## InGaZnO₄ (amorphous, low density, 5.24 g/cm³), O atom (bonded to 2 In, 1 Ga and 1 Zn; 3.28 Å from the defect) at an O vacancy holding one H (charge +1; as H on metal; the missing O was bonded to 2 In and 1 Ga; nearest metals In at 2.0 Å, Ga at 2.0 Å, In at 2.1 Å, Ga at 3.0 Å and In at 3.5 Å)
LAK on r2SCAN geometries results
remark: such values missed their lab check; a learned potential made the glass
¹⁷O NMR quadrupolar coupling parameter C_Q: -1.97 MHz